{"formula": "H2CdO2", "sg": "P-3m1", "case": "+0.5% biaxial strain in the (0001) plane", "xc": "HSE06@PBE", "calculated Eg^dir [eV]": 3.717}
{"formula": "InN", "sg": "F-43m", "xc": "HSE06 hybrid DFT", "calculated Eg [eV]": 0.4, "observed": "band gap = 0.61 eV (zincblende, direct)"}
{"formula": "PtNiCu2Al4", "sg": "Pmm2", "case": "+4.5% shear strain between [001] and [010]", "xc": "BLYP", "density of electronic states g(E) within roughly 0.2 eV on either side of the Fermi level [states/eV per atom]": 0.252}
{"formula": "hafnium titanium niobium nitride (HfTiNbN3)", "sg": "P3m1, trigonal", "xc": "SevenNet-l3i5 (machine-learned potential)", "volume per atom [Å³/atom]": 11}